First-principles data

compound	space group	theory	shear modulus [GPa]	Young's modulus [GPa]
Ta2RuAu	Pmma	r2SCAN	45	126
orthorhombic KSCN	-	r2SCAN+rVV10	12	31
CaTh2Sb3	Immm	r2SCAN	35	89
BaYCuSe3	Cmcm	r2SCAN	26	67
WSb2O6	P21/c	r2SCAN	36	88
Sc3Ni7B2	P63/mmc	r2SCAN	87	222
Zr8O2N	P-3m1	r2SCAN	39	107
LaMo2Si2C	P4/mmm	r2SCAN	109	270
HfSnSe4	Pmc2_1	r2SCAN+rVV10	18	45
KLaBi2O5	Pnma	r2SCAN	28	72
LiIrGa2	Fm-3m	r2SCAN	43	116
Mn2Si	Cmcm	r2SCAN	79	197